compound & case & method & remark & Q$_{Bader}$ of Ru (ground state) [e] & Ru Bader charge (core-hole state, incl. hole charge) [e] & initial-state ΔBE(Ru 3d5/2) range across like atoms (max − min) [eV] \\
\hline
clean Ru(0001) & surface Ru atom (bonded to 9 Ru, and to C of the adsorbate; level with the adsorbate-free surface's top heavy atom; one of 3 alike) beside the adsorbed product of the step NMe2* → NMe* + CH3* (earlier: NMe2 is adsorbed alone), at a coverage of 0.99/nm² & r2SCAN on r2SCAN+rVV10 geometries & the product may have lower forms & 0.06 & -0.22 & 0.08 \\
bare RuAl(110) & surface Ru atom (bonded to 6 Al and 4 Ru, and to I of the adsorbate; 0.1 Å above the adsorbate-free surface's top heavy atom; one of 5 alike) beside reacted SiI4 (split into ISi (on Ru) and 3 × I (on Ru)), coverage 1.00 per nm² & r2SCAN on r2SCAN+rVV10 geometries & other products may be lower & -1.63 & -1.50 & 0.12 \\